At the DFT (PBEsol) level, neutral aluminum on the niobium site (Al<sub>Nb</sub>) in NbMoAlC [P6<sub>3</sub>mc, no. 186] (periodic cell with 32 atoms) shows a density of states within about 0.4 eV of the Fermi level of 0.433 states/eV per atom.
At the HISS level, Sc<sub>6</sub>InGa [P4/mmm, no. 123] shows a density of states within about 0.4 eV of the Fermi level of 1.120 states/eV per atom.
According to DFT (r2SCAN), Y<sub>2</sub>ScNiCu<sub>2</sub>Al<sub>3</sub> [Amm2, no. 38] has a density of states within about 0.4 eV of the Fermi level of 0.681 states/eV per atom.
At the DFT (r2SCAN) level, ZnInSn [F-43m, no. 216] shows a density of states within about 0.4 eV of the Fermi level of 0.414 states/eV per atom.
At the DFT (r2SCAN) level, a neutral Mg vacancy (next to 1 Ga, 10 Mg and 1 Zn) in Mg14ZnGa [P-6m2] (48-atom cell) (remark: doubtful) shows a density of states within about 0.4 eV of the Fermi level of 0.331 states/eV per atom.
According to rev-vdW-DF2, a substitutional hafnium impurity at the platinum site (Hf<sub>Pt</sub>) in Pt<sub>2</sub>B [P6<sub>3</sub>/mmc, no. 194] (substitution level 1/16) has a density of states within about 0.4 eV of the Fermi level of 0.410 states/eV per atom.
At the hybrid DFT (HSE06) level, a substitutional phosphorus impurity at the carbon site (P<sub>C</sub>) (site 2 of 2) in W<sub>4</sub>C<sub>3</sub> [I4/mmm, no. 139] (substitution level 1/15) shows a density of states within about 0.4 eV of the Fermi level of 0.333 states/eV per atom.
At the DFT (LDA) level, Hg substituting for Ga in Ti3Cu2Ga [P4/mmm] (1 in 4) shows a density of states within about 0.4 eV of the Fermi level of 1.142 states/eV per atom.
According to HISS, La6RuPt2Pd [R3] has a density of states within about 0.4 eV of the Fermi level of 0.641 states/eV per atom.
According to r2SCAN+rVV10, a substitutional phosphorus impurity at the boron site (P<sub>B</sub>) in Co<sub>2</sub>B [I4/mcm, no. 140] (with 12.5% phosphorus) has a density of states within about 0.4 eV of the Fermi level of 0.699 states/eV per atom, a spin polarisation near the Fermi level of -64.70 %, a net spin moment of the cell of 20.56 μB and a largest spin moment on one atom of 1.469 μB.
At the DFT (PBEsol) level, Ti<sub>2</sub>GaSnGe<sub>2</sub> [P1, no. 1] shows a density of states within about 0.4 eV of the Fermi level of 0.383 states/eV per atom and an energy of mixing from Ti2GaGe3 and Ti2GaSn3 in the Amm2 structure of 38.82 meV/atom.
At the DFT (PBEsol) level, a neutral Co vacancy in CoCuAl3 [R3m] (35-atom cell) shows a density of states within about 0.4 eV of the Fermi level of 0.647 states/eV per atom, a spin polarisation near the Fermi level of -13.29 %, a net spin moment of the cell of 3.873 μB and a largest spin moment on one atom of 0.712 μB.